HfTiMnAu (P4mm), on the lattice of HfTiMnNi by r²SCAN+rVV10 → average DOS within approximately ±0.2 eV of the Fermi level 0.695 states/eV per atom, average vF 3.777 10⁵ m/s
In2Ni (Fm-3m), cell parameters taken from PdIn2 by LDA (VWN) → average DOS within approximately ±0.2 eV of the Fermi level 0.506 states/eV per atom, average vF 8.660 10⁵ m/s, highest spin moment of any atom 0.000 μB
CNVZr3 (Imm2) by HSE06 → average DOS within approximately ±0.2 eV of the Fermi level 0.343 states/eV per atom
CCaInY2 (P4/mmm) by r²SCAN → average DOS within approximately ±0.2 eV of the Fermi level 0.811 states/eV per atom, directionally averaged bare plasma frequency 2.585 eV, in-plane Drude plasma frequency 2.794 eV, bulk resistivity × MFP, directional mean 19.94 10⁻¹⁶ Ω m², resistivity–mean free path product in the basal plane 17.70 10⁻¹⁶ Ω m²
AuNiSb (F-43m) by HSE06 → average DOS within approximately ±0.2 eV of the Fermi level 0.395 states/eV per atom, average vF 10.34 10⁵ m/s, VRH shear modulus G 18.72 GPa, E_Hill 53.45 GPa, single-crystal elastic constant C11 149.6 GPa, single-crystal elastic constant C12 109.3 GPa
GePtY2 (Amm2) by r²SCAN → average DOS within approximately ±0.2 eV of the Fermi level 0.444 states/eV per atom, average vF 4.186 10⁵ m/s
NiCuIn4 (P4/mmm), at 1.5 GPa by PBEsol → average DOS within approximately ±0.2 eV of the Fermi level 0.345 states/eV per atom
Ge2MgPtSr (I-4m2), (001) in-plane biaxial strain of +1.5% by HSE06 → average DOS within approximately ±0.2 eV of the Fermi level 0.283 states/eV per atom, E(ε) − E(0) 3.900 meV/atom, average in-plane stress (σxx + σyy)/2 (tensile > 0) 1.954 GPa
CuGeBi (P3m1) by LDA → average DOS within approximately ±0.2 eV of the Fermi level 0.366 states/eV per atom, average vF 9.458 10⁵ m/s
ordered Ga2Se0.5Te2.5 (R-3m), cell parameters taken from Sb4SeTe5 by rVV10 → average DOS within approximately ±0.2 eV of the Fermi level 0.688 states/eV per atom
FeGe3Rh4 (P4/mmm), cell parameters taken from FeCo4Ge3 by rev-vdW-DF2 → average DOS within approximately ±0.2 eV of the Fermi level 0.813 states/eV per atom, degree of spin polarisation around EF -34.77 %, highest spin moment of any atom 2.653 μB
PtTa (Cmcm) by PBEsol → average DOS within approximately ±0.2 eV of the Fermi level 0.896 states/eV per atom, average vF 3.579 10⁵ m/s, VRH shear modulus G 62.77 GPa, E_Hill 174.2 GPa, polycrystalline Poisson's ratio ν (Hill average) 0.387, aggregate compressional wave velocity VP 4.222 km/s
V2TaSn (Cmcm) by rev-vdW-DF2 → average DOS within approximately ±0.2 eV of the Fermi level 0.859 states/eV per atom
V5Al (Cmmm) by TM → average DOS within approximately ±0.2 eV of the Fermi level 1.038 states/eV per atom
Al5PtTaTi (P4/mmm) by HLE17 → average DOS within approximately ±0.2 eV of the Fermi level 0.930 states/eV per atom
Au2Zr (I4/mmm) by PBEsol → average DOS within approximately ±0.2 eV of the Fermi level 0.542 states/eV per atom, average vF 2.481 10⁵ m/s
Ge2TaTiV2 (P4mm) by MS-B86bl → average DOS within approximately ±0.2 eV of the Fermi level 0.412 states/eV per atom
Ag2GeHgS2Te2 (Fmm2) by PBEsol+D3(BJ) → average DOS within approximately ±0.2 eV of the Fermi level 0.085 states/eV per atom
AgAl7 (P2/m) by HSEsol+SOC → average DOS within approximately ±0.2 eV of the Fermi level 0.299 states/eV per atom
LiZn2GaAl (I-4m2) by r²SCAN → average DOS within approximately ±0.2 eV of the Fermi level 0.363 states/eV per atom
HfNb2 (Cmmm) by LDA (VWN) → average DOS within approximately ±0.2 eV of the Fermi level 1.390 states/eV per atom
TiIrZn2 (F-43m) by SCAN+rVV10 → average DOS within approximately ±0.2 eV of the Fermi level 0.692 states/eV per atom, average vF 3.546 10⁵ m/s
CrPt2 (Immm) by r²SCAN (remark: not the ground state; doubtful) → average DOS within approximately ±0.2 eV of the Fermi level 0.851 states/eV per atom, average vF 3.701 10⁵ m/s
Au4PdYb (F-43m) by MS1 (remark: doubtful) → average DOS within approximately ±0.2 eV of the Fermi level 0.213 states/eV per atom
LaZn (Imma) by HSE06 → average DOS within approximately ±0.2 eV of the Fermi level 0.730 states/eV per atom, average vF 4.150 10⁵ m/s
NiAlCu2 (I-4m2) by r²SCAN → average DOS within approximately ±0.2 eV of the Fermi level 0.419 states/eV per atom, average vF 6.788 10⁵ m/s, directionally averaged bare plasma frequency 7.116 eV, in-plane Drude plasma frequency 6.445 eV, unscreened plasma frequency along c 8.298 eV, bulk resistivity × MFP, directional mean 7.426 10⁻¹⁶ Ω m²
AsGa3InSb3 (Cm) by TPSS → average DOS within approximately ±0.2 eV of the Fermi level 0.404 states/eV per atom
MnNi7 (Fm-3m) by PBEsol → average DOS within approximately ±0.2 eV of the Fermi level 1.253 states/eV per atom, degree of spin polarisation around EF -52.18 %, VRH shear modulus G 108.8 GPa, E_Hill 279.8 GPa, single-crystal elastic constant C11 305.5 GPa, single-crystal elastic constant C12 173.8 GPa
LaNRu2Si2 (I4/mmm) by r²SCAN-L → average DOS within approximately ±0.2 eV of the Fermi level 0.270 states/eV per atom
HfInRu2 (Fm-3m) by rSCAN → average DOS within approximately ±0.2 eV of the Fermi level 0.972 states/eV per atom, average vF 3.062 10⁵ m/s
B1 HfN by r²SCAN → average DOS within approximately ±0.2 eV of the Fermi level 0.296 states/eV per atom, average vF 11.15 10⁵ m/s
Hf2NiSi2 (Immm) by HSE06 → average DOS within approximately ±0.2 eV of the Fermi level 0.421 states/eV per atom, VRH shear modulus G 114.9 GPa, E_Hill 282.3 GPa, polycrystalline Poisson's ratio ν (Hill average) 0.228, aggregate compressional wave velocity VP 5.681 km/s, aggregate shear-wave velocity VS 3.370 km/s